ωB97M-V//r²SCAN+rVV10 predicts that the reaction O-H* + Hf(OtBu)4 → O-Hf(OtBu)3* + tBuOH (Hf(OtBu)4 = tetrakis(tert-butoxo)hafnium) at a full inhibitor layer of butylphosphonic acid (bound by BuPO3H2 + OH* → PC4H10O3* + H2O; 3.4 per nm²) on a-SiO₂ with an OH site density of 4.1 sites/nm² (1.45 nm² supercell) (remark: not checked against measurements; crowded by its periodic images; from a constrained structure, not a true saddle; one patch of a glass that a learned potential made; other bonds change too; the slab has a lower form) has an activation barrier (from the adsorbed state) of 6.49 eV. r²SCAN+rVV10 predicts that the etch step (*Si)2(*SiH)CF + HF(g) → (*Si)(*SiH)CHF + *SiF (HF breaking the C-Si back bond; C in place of the reacting Si atom) on dimerized Si(100)-(2×1) with one terminal Si-H bond per dimer atom (1.18 nm² surface cell) (remark: this method missed its lab check on barriers) has an activation barrier (from the adsorbed state) of 1.72 eV, a transition-state energy (relative to the separated reactants) of 1.30 eV and a reverse barrier of 2.27 eV. RPBE//r²SCAN+rVV10 gives the reaction PH* → P* + H* (decomposition of an adsorbed fragment; the group's H moves to a surface Ge atom that is bonded to its site) bridging neighbouring atoms of two dimers in one row (Ge and Ge) on otherwise clean Si(001)-(2×1) with a Ge top layer (2.36 nm² surface cell) (remark: r2SCAN+rVV10 missed its lab check on barriers; other bonds change too; the path was followed in a higher electronic state; the surface rearranged as it relaxed) an activation barrier (from the start of the path) of 1.29 eV and a reverse barrier of 0.51 eV. r²SCAN+rVV10 gives the reaction HfI4 → HfI3* + I* on bare Ru(0001) (1.01 nm² cell) (remark: this method missed its lab check on barriers; other bonds change too) an activation barrier (from the adsorbed state) of 0.09 eV and a transition-state energy (relative to the separated reactants) of -5.58 eV. r²SCAN+rVV10 gives the reaction O-H* + Hf(OtBu)4 → O-Hf(OtBu)3* + tBuOH (first ligand exchange) on (0001)-oriented α-Al₂O₃ with a hydroxylated surface, 15.3 bridge-bonded OH per nm² (1.37 nm² surface cell) (remark: this method missed its lab check on barriers; crowded by its periodic images) an activation barrier (from the adsorbed state) of 0.40 eV, a transition-state energy (relative to the separated reactants) of -1.39 eV and a reverse barrier (from the adsorbed products) of 0.61 eV. RPBE//r²SCAN+rVV10 predicts that the etch step (*Ge)GeF3 + HF(g) + NH3(g) → *GeH + GeF4(g) + NH3(g) (HF breaking the last Ge-Ge back bond, with NH3 as the proton's relay; once the site has reacted with 2 HF) on Ge(110) terminated with one H per outermost Ge atom (1.36 nm² surface cell) (remark: r2SCAN+rVV10 missed its lab check on barriers; a higher saddle may lie on the way; a lower path may exist; the saddle covers only a later part of the step) has an activation barrier (from the adsorbed state) of 0.36 eV and a transition-state energy (relative to the separated reactants) of -0.28 eV. HSE06-D3(BJ)//r²SCAN+rVV10 predicts that the reaction N-[C4H8O]* + Mo(NtBu)2(NMe2)2 → N-Mo(NtBu)2(NMe2)* + [C4H8O]NMe2* (Mo(NtBu)2(NMe2)2 = bis(tert-butylimido)bis(dimethylamido)molybdenum) at a full inhibitor layer of butanal (bound by butanal → C4H8O*; 0.9 per nm²) on a-Si₃N₄ with an areal density of 4.3 per nm² for NH₂ and 4.3 per nm² for NH (1.16 nm² supercell) (remark: not checked against measurements; crowded by its periodic images; from a constrained structure, not a true saddle; its edge-sharing tetrahedra may be unusually reactive; one patch of a glass that a learned potential made; the slab has a lower form) has an activation barrier (from the adsorbed state) of 5.60 eV. rev-vdW-DF2//r²SCAN+rVV10 gives the reaction Cl* + BuSH → SBu* + HCl (BuSH = butanethiol) on (1̄11) facet of monoclinic HfO₂ bearing 2.3 terminal and 6.9 bridging chlorine atoms per square nanometer (1.31 nm² supercell) (remark: r2SCAN+rVV10 missed its lab check on barriers; includes the strain of a crowded layer) an activation barrier (from the adsorbed state) of 1.67 eV and a transition-state energy (relative to the separated reactants) of 1.19 eV.